{"compound": "V2FeGe", "space_group": "P42/mmc", "system": "(210) surface", "method": "r2SCAN", "work function [eV]": 4.17}